Q: What does MACE-MPA-0 (machine-learned potential) give for the (001) facet of GeSiN2O in P21, No. 4 (thickness t = 9.6 Å)?
A: The surface energy is 1.41 J/m².

Q: What does PW91 give for the (0001) facet of W4Cr intermetallic in R-3m, No. 166 (thickness t = 4.5 Å)?
A: The work function is 3.90 eV.

Q: What does PBE+D3(BJ) give for HfSnS2Te2 in Pm, No. 6?
A: The density of states within about 0.2 eV of the Fermi level is 0.277 states/eV per atom.

Task: estimate the GGA-PBEsol result for Ti substituting for Ta (site 2 of 3) in Ta3WC2 in P3m1 (1 in 12) (remark: doubtful: the average over energy may be far from the value at the Fermi level itself, and can even change the other way).
Answer: density of states within about 0.4 eV of the Fermi level 0.317 states/eV per atom

Q: What does GGA-PBEsol give for a (110)-cut slab of ScVSi4 (scandium vanadium silicide) (ca. 8 Å thick, in the ordered crystal's own setting, outermost Sc sites occupied by Mg)?
A: The calculated band gap is 0.00 eV.

Task: estimate the PBEsol+D3(BJ) result for the (110) facet of chalcopyrite CdGeAs2 (thickness t = 4.2 Å).
Answer: ionization potential 5.24 eV

Task: estimate the GGA-PBEsol result for the (100) surface of PdNiSi2 in Pmn21 (6.8 Å film).
Answer: work function 4.69 eV

Q: What does MACE-MPA-0 (machine-learned potential) give for Li4Zn4AsP3 in P-43m?
A: The volume is 16.3 Å³ per atom.

Q: What does PET-OMat-S (machine-learned potential) give for Fe2GaO4 in Fd-3m?
A: The volume is 10.7 Å³ per atom.

Q: What does GGA-PBEsol give for the (010) facet of Au2O3 (gold oxide) in Fdd2, No. 43 (thickness t = 6.4 Å)?
A: The ionization potential is 6.55 eV.

Q: What does DFT-LDA give for the (001) facet of MnP-type NiSi (thickness t = 14.1 Å)?
A: The work function is 4.72 eV.
In experiments on NiSi (Pnma), the work function is 4.82 eV.

Q: What does GGA-PBEsol give for Ni substituting for Fe in Fe2O3 in R-3c (25% Ni) (remark: doubtful)?
A: The density of states within about 0.4 eV of the Fermi level is 0.678 states/eV per atom, the spin polarisation near the Fermi level is -76.06 %, the net spin moment of the cell is 2.001 μB and the largest spin moment on one atom is 1.009 μB.